Calculated properties

[HSE06 hybrid DFT] FeCo5 (space group P-3m1), (10-10) surface, 10.2 Å film (remark: doubtful: the cells may differ in a second way, such as a distortion that only some of them made, so their differences needn't come from the stated change): net magnetic moment = 2.10 μB per atom
[r2SCAN meta-GGA] Cs₂InCrI₆(1 1 0) (space group Fm3̄m), 12.5 Å slab (remark: not the ground state): net magnetic moment = 0.30 μB per atom
[r2SCAN meta-GGA] RuNbO₄ (space group I4₁md): net magnetic moment = 0.17 μB per atom
[HSE06 hybrid DFT] Ir₂CoZn(1 0 0) (space group I4̄m2), 9.2 Å slab: net magnetic moment = 0.49 μB per atom
[SCAN+rVV10] RuTlF₆ (space group R3̄m): net magnetic moment = 0.38 μB per atom
[HSE06 hybrid DFT] LiFeSn₂O₆ (space group R3): net magnetic moment = 0.50 μB per atom
[SOGGA] NaCl-type GdBi(0 0 1), 15.7 Å slab: net magnetic moment = 3.50 μB per atom
[HSE06 hybrid DFT] Fe6Co5Ni, (10-10) film, about 10 Å thick ({211} on the underlying cubic axes): net magnetic moment = 2.47 μB per atom